DFT results

* a-InGaZnO₄ at a low density of 5.24 g/cm³, O atom (bonded to 1 Ga and 3 Zn; 3.45 Å from the defect) at an O vacancy (charge +2; the missing O was bonded to 1 Ga and 2 Zn; nearest metals Zn at 1.9 Å, Zn at 2.0 Å, Ga at 2.2 Å, Zn at 3.3 Å and Ga at 3.5 Å): LAK on r²SCAN geometries (remark: such values missed their lab check; a learned potential made the glass) ¹⁷O quadrupole coupling constant (C_Q) 1.73 MHz
* polar orthorhombic (Pca21) HfO2 with Ca on 3.12% of the cation sites and compensating vacancies on 1.56% of the O sites, (111) film at -1% biaxial strain, one quasi-random Hf31CaO63 cell, uniform polarization reversal through the tetragonal structure: r2SCAN (remark: the same calculation in r2SCAN+rVV10 missed its lab check; real films switch at far lower fields) ideal coercive field from the steepest point of the switching energy profile, forward 14.5 MV/cm, theoretical intrinsic coercivity from the steepest slope of the polarization-reversal path, backward 12.0 MV/cm
* Ge, substitutional vanadium dopant, defect charge -1, spin moment 2 μ_B, concentration 1·10²⁰ cm⁻³, neglecting scattering by free electrons and holes: r²SCAN + T-matrix and Boltzmann transport (remark: this method missed its lab check on dopants that give free carriers; leaves out scattering by the defect's spin or reorientation) ⟨τ_ph-def⁻¹⟩ at 0.5 THz (mass difference only) 0.00097 ns⁻¹, ⟨τ_ph-def⁻¹⟩ at 1 THz (mass difference only) 0.017 ns⁻¹, ⟨τ_ph-def⁻¹⟩ at 1.5 THz (mass difference only) 0.11 ns⁻¹, ⟨τ_ph-def⁻¹⟩ at 2 THz (mass difference only) 0.80 ns⁻¹, ⟨τ_ph-def⁻¹⟩ at 3 THz (mass difference only) 3.6 ns⁻¹, ⟨τ_ph-def⁻¹⟩ at 4 THz (mass difference only) 2.2 ns⁻¹
* self-trapped holes (a peroxide at charge +2) in amorphous In-Ga oxide (In:Ga = 3:1), on atoms within a few Å of an O site at the top of the valence band, originally bonded to In at 2.03 Å, In at 2.05 Å, In at 2.21 Å, Fermi level at the conduction band minimum, against the perfect film: HSE06 (remark: a learned potential made the glass; not checked against measurements, and a related check on crystals missed; a single hole may be bound too weakly; one site in one model; a lower form of another sort isn't counted) formation energy at charge +1 1.64 eV
* In-site Al with added H close to the a-Al₂O₃/a-In₃GaZn₂O₈ interface, d_int = 0.1 Å (in a-Al₂O₃, from interface #1): r2SCAN (remark: one site in one model; one charge is only metastable; the glass itself may hold the carrier; its depth differs with its charge; the same calculation in HSE06 missed its lab check) thermodynamic charge-state transition energy (+3/+2) measured from the valence band top of amorphous In₃GaZn₂O₈ -0.03 eV
* amorphous oxide with a metal composition of In:Ga:Zn = 5:1:3, In atom (bonded to 6 O; 3.86 Å from the defect) at an O vacancy holding one H (charge -1; as H on metal; the missing O was bonded to 2 In, 1 Ga and 1 Zn; nearest metals In at 1.8 Å, In at 1.9 Å, In at 2.7 Å, In at 3.3 Å and Ga at 3.6 Å): r2SCAN (remark: such values missed their lab check, which had only other elements; a learned potential made the glass; it may ionize in a larger cell; metals trap two of the electrons, and in HSE06 such forms are almost never as stable as charge +1) ¹¹⁵In C_Q 222 MHz, EFG asymmetry parameter η 0.51
* gaseous WCl3Br2⁻, triplet, anion of: dibromotrichlorotungsten: ωB97M-V//ωB97X-D3(BJ) (remark: the singlet is spin-contaminated, so the true gap is probably about twice this) E_el(S = 0) − E_el(S = 1) 0.41 eV
* a-In-Zn-O (cation ratio In:Zn = 2:1), O atom (bonded to 4 In at 2.15 to 2.22 Å), pristine, quenched model 2: r2SCAN (remark: such values missed their lab check; a learned potential made the glass; the sign means little, as η is near 1) ¹⁷O quadrupole coupling constant (C_Q) -1.94 MHz, EFG asymmetry parameter η 0.97
* gas-phase dissociation InMe2(OSiMe3) → InMe(OSiMe3) + CH3: B2GP-PLYP-D3(BJ)//ωB97X-D3(BJ) (remark: not checked against measurements) D_0 2.56 eV
* Ce-substituted Hf₀.₅Zr₀.₅O₂ with the tetragonal P42/nmc structure and an Ce cation fraction of 9.38%, relaxed lattice parameters and positions (zero stress), one Zr₁₅Hf₁₄Ce₃O₆₄ SQS, no configurational averaging: r²SCAN+rVV10 (remark: this method missed its lab check; functionals disagree widely) direction-averaged clamped-strain static permittivity 53.7, smallest eigenvalue of the static ε_r tensor at zero strain change 20.4, middle principal static relative permittivity at fixed strain 64.0, maximum principal value of the clamped static dielectric tensor (constant strain) 76.7
* Mo(110) (clean surface), surface Mo atom (bonded to 10 Mo, and to W of the adsorbate; level with the adsorbate-free surface's top heavy atom; one of 2 alike) beside the adsorbed product of the step WF4* → WF3* + F* (earlier: WF6 dissociates at its bond to F, then the fragment gives F to the face), adsorbed at a surface density of 0.89 × 10¹⁴ per cm²: r²SCAN ΔSCF on r²SCAN+rVV10 geometries (remark: its lab check passed, but had no case like this; the product may have lower forms) Mo 3d5/2 core-electron binding energy (CEBE) from E_F on a scale anchored to one measured line 227.56 eV, binding energy offset of the molybdenum 3d5/2 photoemission peak from the substrate's own peak -0.34 eV, initial-state contribution to the Mo 3d5/2 core-level shift relative to the substrate peak -0.37 eV, core-hole screening contribution to the Mo 3d5/2 BE shift relative to the substrate signal 0.03 eV
* an antiparallel bilayer of PtSe2 in AbC AcB stacking, at +4% biaxial strain, sites lettered from the bottom, anions in capitals: optB86b-vdW (remark: not checked against measurements) E_v vs. top-surface vacuum level -5.193 eV, conduction band minimum relative to the top vacuum level -4.846 eV
* t-ZrO₂:Sm (P42/nmc) with 6.25% Sm on the cation sublattice and 1.56% charge-compensating V_O on the O sublattice, relaxed lattice parameters and positions (zero stress), one Zr₃₀Sm₂O₆₃ SQS, no configurational averaging: r2SCAN (remark: the same calculation in r2SCAN+rVV10 missed its lab check) direction-averaged clamped-strain static permittivity 48.6, smallest eigenvalue of the static ε_r tensor at zero strain change 21.2, middle principal static relative permittivity at fixed strain 61.1, maximum principal value of the clamped static dielectric tensor (constant strain) 63.4
* CH₃C adlayer on the Al/Rh-terminated RhAl(110) surface, periodic surface cell of 1.01 square nanometres: optB88-vdW//rev-vdW-DF2 (remark: not checked against measurements) adsorbate formation energy averaged over the layer, 1.0 nm⁻², with chemical potentials set by CH₄(g) and H₂(g) 2.24 eV, adsorbate formation energy averaged over the layer, 2.0 nm⁻², with chemical potentials set by CH₄(g) and H₂(g) 2.28 eV, adsorbate formation energy averaged over the layer, 4.0 nm⁻², with chemical potentials set by CH₄(g) and H₂(g) 2.37 eV, adsorbate formation energy averaged over the layer, 4.9 nm⁻², with chemical potentials set by CH₄(g) and H₂(g) 2.39 eV, adsorbate formation energy averaged over the layer, 5.9 nm⁻², with chemical potentials set by CH₄(g) and H₂(g) 2.48 eV, adsorbate formation energy averaged over the layer, 6.9 nm⁻², with chemical potentials set by CH₄(g) and H₂(g) 2.54 eV
* CoCp(CO)2 adsorbed on Co/Si-terminated CoSi2(110): detailed balance with unit sticking on optB88-vdW//rev-vdW-DF2 (remark: the same calculation in rev-vdW-DF2 missed its lab check on binding energies) common logarithm of the desorption rate coefficient k_des in s⁻¹ at 200 °C -0.8, common logarithm of the desorption rate coefficient k_des in s⁻¹ at 300 °C 2.5, common logarithm of the desorption rate coefficient k_des in s⁻¹ at 400 °C 4.8
* gaseous YCl3(SMe2), name: trichloro(dimethyl sulfide)yttrium: binary-encounter-Bethe (BEB) theory on Hartree-Fock orbitals with an ωB97M-V threshold (remark: not checked against measurements; Hartree-Fock's electronic state may differ from DFT's) ionization rate constant K_iz for Maxwellian electrons at T_e = 2 eV 3.8e-16 m³/s, ionization rate constant K_iz for Maxwellian electrons at T_e = 3 eV 3.8e-15 m³/s, ionization rate constant K_iz for Maxwellian electrons at T_e = 5 eV 2.8e-14 m³/s, ionization rate constant K_iz for Maxwellian electrons at T_e = 10 eV 1.5e-13 m³/s